DFT results

| crystal | space group | case | theory | typical Ge–Ge nearest-neighbor distance [Å] | typical distance d(Ge–Mo) to the closest Mo atom [Å] | typical distance d(Ge–Si) to the closest Si atom [Å] | typical Mo–Mo nearest-neighbor distance [Å] | typical distance d(Mo–Si) to the closest Si atom [Å] | typical Si–Si nearest-neighbor distance [Å] |
|---|---|---|---|---|---|---|---|---|---|
| molybdenum disilicide | I4/mmm | random distribution of Ge on the Si sublattice, 9% of Si sites, equivalent to 5.8 per 100 total lattice sites | PBEsol | 3.02 | 2.61 | 2.62 | 3.19 | 2.58 | 2.58 |